Calculated properties

| compound | symmetry | case | functional | result |
|---|---|---|---|---|
| tetragonal FeCoGa2 | P4/mmm | - | GGA-PBE | near-Fermi-level density of states (DOS, window half-width ≈ 0.2 eV) 0.726 states/eV per atom; average Fermi velocity 2.710 10⁵ m/s; spin polarisation in the vicinity of the Fermi level -56.45 %; highest spin magnetic moment among all atomic sites 0.583 μB |
| tetragonal Mg2Sb | I4/mmm | - | r²SCAN | near-Fermi-level density of states (DOS, window half-width ≈ 0.2 eV) 0.227 states/eV per atom |
| tetragonal AgAl3 | P4/mmm | in the unit cell of CuAl3 | r²SCAN | near-Fermi-level density of states (DOS, window half-width ≈ 0.2 eV) 0.293 states/eV per atom; average Fermi velocity 11.21 10⁵ m/s |
| Sn5Si3 | P3m1 | - | r²SCAN | near-Fermi-level density of states (DOS, window half-width ≈ 0.2 eV) 0.131 states/eV per atom |
| tetragonal PtAl3 | P4/mmm | in the unit cell of CuAl3 | GGA-PBE | near-Fermi-level density of states (DOS, window half-width ≈ 0.2 eV) 0.313 states/eV per atom |
| orthorhombic RuNbO4 | Cmmm | uniaxially strained by +1.2% along [010] | GGA-PBEsol | near-Fermi-level density of states (DOS, window half-width ≈ 0.2 eV) 0.721 states/eV per atom; E_strained − E_unstrained 1.863 meV per atom; axial stress under uniaxial loading (tensile positive) 4.486 GPa |
| rhombohedral InGaNAs | R3m | -1% (0001) biaxial strain | LDA | near-Fermi-level density of states (DOS, window half-width ≈ 0.2 eV) 0.120 states/eV per atom |
| tetragonal SrNbO3 | P4/mbm | uniaxially strained by +0.8% along [001] | r²SCAN | near-Fermi-level density of states (DOS, window half-width ≈ 0.2 eV) 0.249 states/eV per atom |